PBEsol predicts that monoclinic BiS2 (bismuth disulfide) (space group C2/c) has a lowest optical phonon at the zone centre (negative if imaginary) of -59.85 cm⁻¹.